Calculated properties

1. monoclinic RbCoIrCl6 in No. 5: r²SCAN+U+rVV10 mean Bader charge on rubidium atoms 0.89 e, mean Bader charge on cobalt atoms 1.27 e, mean Bader charge on iridium atoms 1.07 e, mean Bader charge on chlorine atoms -0.54 e
2. antiperovskite Mn3PdN: DFT (r2SCAN) magnetization M 0.0 μB/atom
3. BaAgAuGeSe4 in C2: r²SCAN+rVV10 elastic shear modulus 12.7 GPa, Young modulus 34.0 GPa, Poisson's coefficient ν 0.34, mass density 6.39 g cm⁻³, inverse volume compressibility 33.5 GPa, universal elastic anisotropy (AU) 1.6
4. cubic PdInSb in No. 216: DFT (r2SCAN) reflectance at 450 nm 62 %, reflectance at 550 nm 59 %, reflectance at 633 nm 54 %, reflectance at 650 nm 52 %
5. V5Mo3 in P4/mmm: DFT (r2SCAN) reflectance at 450 nm 57 %, reflectance at 550 nm 60 %, reflectance at 633 nm 60 %, reflectance at 650 nm 61 %
6. orthorhombic NbCrB4 in No. 71: DFT (r2SCAN) density of states at the Fermi level 0.27 per eV per atom
7. LaIrAl11 in C2/m: DFT (r2SCAN) La 5d PDOS at EF (states/eV/La atom) 0.57, La 4f PDOS at EF (states/eV/La atom) 0.16, Ir 5d PDOS at EF (states/eV/Ir atom) 0.35, Al 3p PDOS at EF (states/eV/Al atom) 0.21
8. CaRh5Sb2 in Immm: DFT (r2SCAN) ratio of absorption cross-section to particle volume for a small sphere suspended in water at wavelengths of 400 to 700 nm 19 μm²/μm³, ratio of absorption cross-section to particle volume for a small sphere suspended in water at wavelengths of 700 to 1350 nm 4.8 μm²/μm³
9. rhombohedral Ti3V3Ir2 in No. 155: DFT (r2SCAN) modulus of the V atomic spin moment with SO coupling 0.71 Bohr magnetons
10. rhombohedral Na3Cr3VSe8 in No. 166: DFT (r2SCAN) average volume per atom 22 A^3/atom
11. orthorhombic ordered In1.5Al0.5F3 in No. 71: DFT (r2SCAN) average Bader volume of In 29.0 Å3, average Bader volume of Al 3.0 Å3, average Bader volume of F 14.7 Å3
12. monoclinic Dy3SbO3 in No. 12: DFT (r2SCAN) bulk modulus B 110 GPa
13. CsHgAsO4 in P21/m: DFT (r2SCAN) effective hole mass parallel to b 2.0 m₀, hole effective mass at 5° from the a axis 31 m₀
14. tetragonal VNi9Ge2 in No. 123: DFT (r2SCAN) Im ε_inter at ħω = 0.5 eV 44, Im ε_inter at ħω = 0.75 eV 68, Im ε_inter at ħω = 1 eV 60, Im ε_inter at ħω = 1.25 eV 70, Im ε_inter at ħω = 1.5 eV 56, Im ε_inter at ħω = 2 eV 30
15. Nb2NiOsSn2 in I-42d: DFT (r2SCAN) ab-plane hole mass 0.44 m₀, c-axis hole mass mh,c 0.57 m₀
16. trigonal NaFeCrF6 in No. 150: r²SCAN+U site-resolved magnetic moment (Fe) 3.50 Bohr magnetons